Computed values

formula, space group, case, functional, remark, distance between B and its nearest neighbor O in the +4 charge state [Å], "distance of the B atom from the lattice site, charge +4 [Å]", distance between B and its nearest neighbor O in the +3 charge state [Å], "distance of the B atom from the lattice site, charge +3 [Å]", distance between B and its nearest neighbor O in the +1 charge state [Å], "distance of the B atom from the lattice site, charge +1 [Å]"
cubic Y2O3, Ia-3, "B on Y's site, on the 8a site with 6 O neighbours at a mean 2.28 Å", HSE, this charge state isn't settled, 1.40, 1.18, 1.38, 1.26, 1.39, 1.24